First-principles data

With DD-r2SCANH with spin-orbit coupling, we obtain for TlHgF3 (space group Pnma) a computed band gap of 5.1 eV.

With r²SCAN, we obtain for LiReN<sub>2</sub> (space group P6<sub>3</sub>/mmc) a formation energy from the elements of -0.7 eV atom⁻¹.